At the r²SCAN0 level, cubic ZrO2 (Fm-3m) shows a highest vibrational frequency at Γ including longitudinal-transverse optical splitting of 701 cm-1 and an ωLO(Γ) of 701 cm-1. Experiment gives it a zone-centre LO phonon of 680 cm⁻¹ (fluorite).